## Cs3Rh2F9 (P63/mmc)
DFT (r2SCAN) results
Cs 5p orbital occupancy per atom: 6.0
DOS-weighted average of E − E_VBM over occupied Cs 5p states: -6.81 eV
Rh 4d orbital occupancy per atom: 7.1
DOS-weighted average of E − E_VBM over occupied Rh 4d states: -2.18 eV
F 2p orbital occupancy per atom: 5.6
DOS-weighted average of E − E_VBM over occupied F 2p states: -4.26 eV

## Nb3CoAl3Si2 (P-62m)
DFT (r2SCAN) results
Si 3p orbital occupancy per atom: 2.8
Si 3p-band center vs. EF (occupied states): -4.02 eV

## orthorhombic FrAmNb2O7 (Pmc21, No. 26)
DFT (r2SCAN) results
O 2p orbital occupancy per atom: 4.8
DOS-weighted average of E − E_VBM over occupied O 2p states: -3.92 eV

## tetragonal Pd9AgSb2 (P4/mmm, No. 123)
DFT (r2SCAN) results
Pd 4d orbital occupancy per atom: 9.4
Pd 4d-band center vs. EF (occupied states): -2.58 eV
Ag 4d orbital occupancy per atom: 9.8
Ag 4d-band center vs. EF (occupied states): -4.15 eV
Sb 5s orbital occupancy per atom: 1.6
Sb 5s-band center vs. EF (occupied states): -9.82 eV

## ScNi2Zn3 (P6/mmm)
DFT (r2SCAN) results
Sc 3d orbital occupancy per atom: 2.0
Sc 3d-band center vs. EF (occupied states): -1.87 eV
Ni 3d orbital occupancy per atom: 9.0
Ni 3d-band center vs. EF (occupied states): -1.77 eV
Zn 3d orbital occupancy per atom: 10
Zn 3d-band center vs. EF (occupied states): -7.56 eV

## RbIn2PuBr6 (R3)
r2SCAN+U results
Pu 5f orbital occupancy per atom: 5.2
DOS-weighted average of E − E_VBM over occupied Pu 5f states: -0.91 eV
Br 4p orbital occupancy per atom: 5.4
DOS-weighted average of E − E_VBM over occupied Br 4p states: -2.32 eV

## triclinic Sr2La2MgRu3O12 (P1, No. 1)
DFT (r2SCAN) results
La 5d orbital occupancy per atom: 1.2
La 5d-band center vs. EF (occupied states): -4.66 eV
La 4f orbital occupancy per atom: 0.2
La 4f-band center vs. EF (occupied states): -3.55 eV
Ru 4d orbital occupancy per atom: 5.9
Ru 4d-band center vs. EF (occupied states): -4.13 eV

## cubic ZnCoAl4O8 (F-43m, No. 216)
r2SCAN+U results
Zn 3d orbital occupancy per atom: 9.9
DOS-weighted average of E − E_VBM over occupied Zn 3d states: -4.61 eV
Co 3d orbital occupancy per atom: 7.2
DOS-weighted average of E − E_VBM over occupied Co 3d states: -2.19 eV
Al 3p orbital occupancy per atom: 0.7
DOS-weighted average of E − E_VBM over occupied Al 3p states: -4.57 eV

## monoclinic Rb3Nb2AsSe11 (Cc, No. 9)
r2SCAN+rVV10 results
Se 4p orbital occupancy per atom: 4.4
DOS-weighted average of E − E_VBM over occupied Se 4p states: -2.31 eV

## tetragonal Hf2CuSb3 (P-4m2, No. 115)
DFT (r2SCAN) results
Hf 5d orbital occupancy per atom: 3.2
Hf 5d-band center vs. EF (occupied states): -2.39 eV
Cu 3d orbital occupancy per atom: 9.7
Cu 3d-band center vs. EF (occupied states): -3.06 eV
Sb 5s orbital occupancy per atom: 1.6
Sb 5s-band center vs. EF (occupied states): -9.51 eV

## CeNi2B2C (I4/mmm)
DFT (r2SCAN) results
Ce 5d orbital occupancy per atom: 2.2
Ce 5d-band center vs. EF (occupied states): -3.63 eV
Ce 4f orbital occupancy per atom: 1.0
Ce 4f-band center vs. EF (occupied states): -0.84 eV
Ni 3d orbital occupancy per atom: 8.7
Ni 3d-band center vs. EF (occupied states): -2.46 eV

## tetragonal EuMnSbF (P4/nmm, No. 129)
DFT (r2SCAN) results
Sb 5s orbital occupancy per atom: 1.6
DOS-weighted average of E − E_VBM over occupied Sb 5s states: -9.98 eV
Sb 5p orbital occupancy per atom: 4.1
DOS-weighted average of E − E_VBM over occupied Sb 5p states: -2.98 eV
F 2p orbital occupancy per atom: 5.5
DOS-weighted average of E − E_VBM over occupied F 2p states: -7.17 eV

## monoclinic Li4Nb3V3Sb2O16 (Cm, No. 8)
r2SCAN+U results
Nb 4d orbital occupancy per atom: 2.7
DOS-weighted average of E − E_VBM over occupied Nb 4d states: -5.49 eV
V 3d orbital occupancy per atom: 3.2
DOS-weighted average of E − E_VBM over occupied V 3d states: -2.36 eV
Sb 5s orbital occupancy per atom: 1.6
DOS-weighted average of E − E_VBM over occupied Sb 5s states: -7.18 eV

## LaZn3As3 (P63/mmc)
DFT (r2SCAN) results
La 5d orbital occupancy per atom: 2.0
La 4f orbital occupancy per atom: 0.2
DOS-weighted average of E − E_VBM over occupied La 4f states: -1.90 eV
Zn 3d orbital occupancy per atom: 10
DOS-weighted average of E − E_VBM over occupied Zn 3d states: -7.39 eV
As 4s orbital occupancy per atom: 1.7

## monoclinic Rb3Ce2PuS6 (C2/m, No. 12)
r2SCAN+rVV10 results
Pu 5f orbital occupancy per atom: 5.3
DOS-weighted average of E − E_VBM over occupied Pu 5f states: -1.16 eV
S 3p orbital occupancy per atom: 4.8
DOS-weighted average of E − E_VBM over occupied S 3p states: -3.11 eV

## Tl2MnNpTe4 (P2/m)
r2SCAN+rVV10 results
Tl 6s orbital occupancy per atom: 1.9
Tl 6s-band center vs. EF (occupied states): -5.14 eV
Tl 6p orbital occupancy per atom: 1.1
Mn 3d orbital occupancy per atom: 5.4
Mn 3d-band center vs. EF (occupied states): -3.55 eV
Np 6d orbital occupancy per atom: 2.3

## triclinic Lu3Y5O12 (P1, No. 1)
DFT (r2SCAN) results
Lu 5d orbital occupancy per atom: 1.2
DOS-weighted average of E − E_VBM over occupied Lu 5d states: -2.25 eV
Lu 4f orbital occupancy per atom: 14
DOS-weighted average of E − E_VBM over occupied Lu 4f states: -1.46 eV
Y 4d orbital occupancy per atom: 1.2
DOS-weighted average of E − E_VBM over occupied Y 4d states: -2.25 eV

## monoclinic Sc3Zn4In2 (C2/m, No. 12)
DFT (r2SCAN) results
Sc 3d orbital occupancy per atom: 2.0
Sc 3d-band center vs. EF (occupied states): -1.45 eV
Zn 3d orbital occupancy per atom: 9.9
Zn 3d-band center vs. EF (occupied states): -7.25 eV
In 5s orbital occupancy per atom: 1.4
In 5s-band center vs. EF (occupied states): -5.98 eV

## orthorhombic LuOsH5 (Cmcm, No. 63)
DFT (r2SCAN) results
Lu 5d orbital occupancy per atom: 1.9
DOS-weighted average of E − E_VBM over occupied Lu 5d states: -3.87 eV
Lu 4f orbital occupancy per atom: 14
DOS-weighted average of E − E_VBM over occupied Lu 4f states: -4.51 eV
Os 5d orbital occupancy per atom: 7.2
DOS-weighted average of E − E_VBM over occupied Os 5d states: -2.38 eV

## cubic Sc2NiGa (Fm-3m, No. 225)
DFT (r2SCAN) results
Sc 3d orbital occupancy per atom: 1.9
Sc 3d-band center vs. EF (occupied states): -1.89 eV
Ni 3d orbital occupancy per atom: 8.8
Ni 3d-band center vs. EF (occupied states): -1.98 eV
Ga 4s orbital occupancy per atom: 1.3
Ga 4s-band center vs. EF (occupied states): -6.70 eV

## orthorhombic Sr3Cu2Sn7 (Cmmm, No. 65)
DFT (r2SCAN) results
Cu 3d orbital occupancy per atom: 9.7
Cu 3d-band center vs. EF (occupied states): -3.45 eV
Sn 5s orbital occupancy per atom: 1.6
Sn 5s-band center vs. EF (occupied states): -7.15 eV
Sn 5p orbital occupancy per atom: 3.0
Sn 5p-band center vs. EF (occupied states): -2.55 eV

## C13H13N5O6 (P-1)
r2SCAN+rVV10 results
C 2p orbital occupancy per atom: 2.7
DOS-weighted average of E − E_VBM over occupied C 2p states: -5.23 eV
H 1s orbital occupancy per atom: 0.6
DOS-weighted average of E − E_VBM over occupied H 1s states: -6.45 eV
O 2p orbital occupancy per atom: 4.5
DOS-weighted average of E − E_VBM over occupied O 2p states: -3.42 eV

## rhombohedral Pt3Ga2S2 (R-3m, No. 166)
DFT (r2SCAN) results
Pt 5d orbital occupancy per atom: 8.8
Pt 5d-band center vs. EF (occupied states): -4.04 eV
Ga 4s orbital occupancy per atom: 1.4
Ga 4s-band center vs. EF (occupied states): -6.31 eV
Ga 4p orbital occupancy per atom: 1.9
Ga 4p-band center vs. EF (occupied states): -4.49 eV

## La2Cu15Al2 (R-3m)
DFT (r2SCAN) results
La 5d orbital occupancy per atom: 2.5
La 5d-band center vs. EF (occupied states): -2.59 eV
La 4f orbital occupancy per atom: 0.2
La 4f-band center vs. EF (occupied states): -2.27 eV
Cu 3d orbital occupancy per atom: 9.7
Cu 3d-band center vs. EF (occupied states): -3.19 eV